PBE run on PZT 50/50 [P4mm] (remark: doubtful: it includes the strain energy of another functional's geometry) finished: ΔHf = -2.39 eV atom⁻¹